Experimentally, Zr2Si (CuAl2 type, I4/mcm) has a formation enthalpy of -50 kcal/mol (298 K). At the r²SCAN+SOC level, dizirconium silicide (Zr2Si) (P-62m) shows a ΔH_f of -0.78 eV per atom.
At the GGA-PBEsol level, stannite Cu2HgSnS4 shows a ΔH_f of -0.35 eV per atom.
At the HSE level, CaGeSeO6 (P312) shows a ΔH_f of -1.62 eV per atom.
Measurements on ZrB2 (P6/mmm) find a formation enthalpy of -323 kJ/mol (298 K). At the SevenNet-0 (machine-learned potential) level, AlB2-type zirconium boride shows a ΔH_f of -0.98 eV per atom.
At the HSE level, Pb4Hg4Se7S (P3m1) shows a ΔH_f of -0.40 eV per atom.
At the DFT-LDA level, CoPdNi (P3m1) (remark: doubtful: it includes the strain energy of another functional's geometry) shows a ΔH_f of 0.12 eV per atom.
According to MACE-MPA-0+D3(BJ) (machine-learned potential), CeH2P2O6 (P-3m1) has a ΔH_f of -2.29 eV per atom.
At the GGA-PBEsol level, Mg2GaAl2 (P2/m) shows a ΔH_f of -0.03 eV per atom.
At the MACE-MPA-0 (machine-learned potential) level, ordered Hg0.6Zn0.4Te (I-4m2) shows a ΔH_f of -0.30 eV per atom.
According to r²SCAN, ZrPtGa2 (Pnma) has a ΔH_f of -0.84 eV per atom.
Experiment gives BaH4O2Br2 (C2/c) a formation enthalpy of -1356 kJ/mol (monoclinic). At the GGA-PBEsol level, BaH4O2Br2 (C2/c) shows a ΔH_f of -1.55 eV per atom.
At the mBEEF level, LaScPtNiZn4 (Amm2) (remark: doubtful: it includes the strain energy of another functional's geometry) shows a ΔH_f of -0.55 eV per atom.
According to r²SCAN, Hf4O (Fdd2) has a ΔH_f of -1.17 eV per atom.
At the r²SCAN+SOC level, CdZn3S2Te2 (P3m1) (remark: doubtful: it includes the strain energy of another functional's geometry) shows a ΔH_f of -0.68 eV per atom.
According to r²SCAN+D3(BJ), Hf3V2S10 (C2/m) has a ΔH_f of -1.53 eV per atom.
According to GGA-PBEsol, BeZn4Te5 (I-4) has a ΔH_f of -0.39 eV per atom.
At the MACE-MPA-0 (machine-learned potential) level, TaMnCo2 (Fm-3m) shows a ΔH_f of -0.17 eV per atom.
At the r²SCAN+D3(BJ) level, Ti9Zn3CN2 (P-3m1) shows a ΔH_f of -0.88 eV per atom.
At the r²SCAN level, ordered WGe0.8Si1.2 (I4mm) shows a ΔH_f of -0.11 eV per atom.
At the DFT-LDA level, Cr6N2AsP (I-42m) (remark: doubtful: it includes the strain energy of another functional's geometry) shows a ΔH_f of -0.58 eV per atom.
At the DFT-LDA level, tetragonal double perovskite Cs2AgAuCl6 (remark: doubtful: it includes the strain energy of another functional's geometry) shows a ΔH_f of -1.27 eV per atom.
At the rev-vdW-DF2 level, SrIn2I4 (C2/m) (remark: doubtful: it includes the strain energy of another functional's geometry) shows a ΔH_f of -1.24 eV per atom.
At the PET-MAD-S 1.6 (machine-learned potential) level, CdHg2Zn2Se5 (R3m) shows a ΔH_f of -0.58 eV per atom.
According to GGA-PBEsol, Ga4SiGeTe2 (I-4) has a ΔH_f of -0.13 eV per atom.